DFT results

Task: estimate the r2SCAN+rVV10 result for the ligand transfer Cl* + Si(CH3)3(NMe2) → NMe2* + SiCl(CH3)3, which hands NMe2 to a top Mg atom (originally bonded to 5 Cl) on MgCl2(10-14) (1.56 nm² cell).
Answer: length of the newly formed N-Mg bond in the product 2.08 angstrom